## AlLiF4 in Cccm
r2SCAN+rVV10 results
remark: without LO-TO splitting
highest Γ-point phonon frequency: 699 1/cm

## GeAs2Te4 in R-3m
r2SCAN+rVV10 results
remark: without LO-TO splitting
highest Γ-point phonon frequency: 197 1/cm

## LaBi3S6 in P21/m
r2SCAN+rVV10 results
remark: without LO-TO splitting
highest Γ-point phonon frequency: 309 1/cm

## LaFrO2 in P6_3/mmc
HSE06 hybrid DFT results
remark: without LO-TO splitting
highest Γ-point phonon frequency: 433 1/cm